First-principles data

formula  space group  system  method  result
AuCu₂AsS₄  P-42m  -  GGA-PBE  ΔHf -0.1 eV/atom
Ba2Cu2VO5  Cmmm  -  r²SCAN  largest on-site spin moment 1.350 Bohr magnetons
Sc₃Fe₂Si₃  Cmcm  applied [100]–[010] shear of +3.38%  LDA  computed bandgap energy 0.0 eV
Hf₃ZrO₈  P-4m2  (100)-plane biaxial strain: +3%, cell clamped out of plane  GGA-PBEsol  computed lowest direct bandgap 4.231 eV